Simulation summary

formula & space group & functional & remark & CBM effective mass [mₑ] \\
\hline
NaK2OCl & P4/mbm & LDA & - & 0.37 \\
Ba$_{2}$CoI$_{6}$ & No. 12 & r2SCAN+rVV10 & doubtful & 4.93 \\
AgMgO$_{4}$Sb & No. 82 & HISS & - & 0.44 \\
Br$_{6}$InPbSc & No. 149 & OFR2 & - & 3.03 \\